Computed values

PBEsol ΔSCF on r2SCAN+rVV10 geometries predicts that a C atom (bonded to 3 H and C; C-C 1.50 Å) of intact adsorbed AlMe2(OiPr) on amorphous SiO$_2$ with a surface Si-CH$_3$ density of 4.1 nm⁻² (coverage 0.69 per nm²) (remark: its lab check passed, but had no case like this; one small patch, and a learned potential made the glass) has a C 1s binding energy (referenced to the vacuum level of the adsorbate-free surface, calibrated to one measured line) of 289.36 eV.